When a sheet of Re2CrMoO12 is calculated with AM05 (remark: doubtful), the work function is 6.66 eV.
We ran r2SCAN on ordered Mg0.2Zn0.8O in Imm2 and found that its volume is 11.8 Å³/atom.
We ran PBE0@PBE on a 2D form of In2Sb2S3Te3 in Cm (1 layer thick) and found that its theoretical band gap is 1.31 eV.
When Hg3AsSe3SI in P63mc is calculated with PBE+D3(BJ), the volume is 27.8 Å³/atom.
We ran r2SCAN on a beta-Co(0 0 1) slab (19.1 Å slab) and found that its net magnetic moment is 1.82 μB/atom.
When a CsCl-type PdMg(1 1 0) slab (11.3 Å slab) is calculated with PBEsol, the surface energy is 1.36 J/m2.
We ran revPBE on a (001)-oriented film of GaAu (≈10 Å thick, Ga → Al substitution at the outermost Ga sites) (remark: doubtful) and found that its density of states within about 0.2 eV of the Fermi level is 0.448 states/eV per atom.
When AuPd3Sr2Ge4 in C222 is calculated with PET-MAD-S 1.6 (machine-learned potential), the transverse speed of sound in a polycrystal is 1.950 km/s and the elastic Debye temperature is 239.0 K.